First-principles data

amorphous InGaZnO4, O atom (bonded to 2 In and 1 Ga; 3.68 Å from the defect) at interstitial H (charge +1; as a hydroxyl; nearest metals Zn at 2.2 Å, In at 2.6 Å, Ga at 2.7 Å, In at 2.8 Å and Ga at 2.9 Å) by r2SCAN (remark: not checked against measurements; a learned potential made the glass; without the cell's charged background, about 0.2 eV higher per unit of positive charge; with the core hole its sign may differ) -> initial-state oxygen 1s core-electron binding energy minus its mean value in the film without defects -0.38 eV, change in the atom's initial-state O 1s binding energy on introducing the defect -0.05 eV